Calculated properties

tetragonal MgCd2S3 (I-4m2), on the lattice of MgZn2S3 | PBEsol | average nearest-neighbor distance ⟨dNN⟩: 2.347 angstrom | mean distance between the cadmium site and the 4 closest atoms: 2.394 angstrom